{"compound": "non-crystalline InGaZnO₄ formed by cooling at 270 kelvin per picosecond", "system": "O atom (neighbours Ga at 1.86 Å (which has 4 O), In at 2.25 Å (6 O), In at 2.32 Å (6 O)), defect-free quenched model 5 in its rearranged, lower-energy state, convolved with a 1 eV broadening function, energy axis calibrated on the observed ZnO peak", "method": "r2SCAN with a full core hole", "remark": "such values missed their lab check; a learned potential made the glass", "O K-edge XANES onset energy at σ = 0.25 Mb [eV]": 531.66, "centre of gravity of the oxygen K-edge X-ray absorption spectrum over 528–548 eV [eV]": 537.66, "O K-edge NEXAFS peak position (1st of 3) [eV]": 533.4, "energy of the 2nd of 3 peaks in the O K-edge XANES [eV]": 536.0, "O K-edge photoabsorption peak location (no. 3 of 3) [eV]": 539.4}